DFT (r2SCAN) predicts that Zr$_4$Au$_2$C$_3$ [P$\bar{3}$m1, no. 164] has a net spin moment of 0.00 μB/atom. DFT (r2SCAN) predicts that Mg2Cu3Si [P63/mmc] has a net spin moment of 0.00 μB/atom. DFT (r2SCAN) predicts that Dy$_2$CuGa$_2$O$_7$ [Pnnm, no. 58] (remark: 4f moments left out) has a net spin moment of 0.00 μB/atom. DFT (r2SCAN) gives TiPdAg2 [P2/m] (remark: the magnetic order is undecided) a net spin moment of 0.00 μB/atom. hybrid DFT (HSE06) gives Sr2Al2O5 [Ima2] a net spin moment of 0.00 μB/atom. DFT (r2SCAN) gives Ac$_3$Cu$_4$Si$_4$ [Pmmn, no. 59] a net spin moment of 0.00 μB/atom. r²SCAN+rVV10 gives Ca8LaPt6 [R-3] a net spin moment of 0.00 μB/atom. DFT-PBEsol gives Ca$_2$Pd$_2$Sb [Immm, no. 71] a net spin moment of 0.00 μB/atom. r²SCAN+rVV10 predicts that Cu$_2$SiTeSe$_2$ [Cc, no. 9] has a net spin moment of 0.00 μB/atom. r²SCAN+rVV10 predicts that CsY$_{10}$Ni$_8$Bi$_8$Te$_4$ [Pm, no. 6] has a net spin moment of 0.00 μB/atom. DFT (r2SCAN) predicts that K$_2$ZnO$_2$ [Ibam, no. 72] has a net spin moment of 0.00 μB/atom. r²SCAN+U predicts that YCuO$_3$ [Pbcm, no. 57] has a net spin moment of 0.00 μB/atom.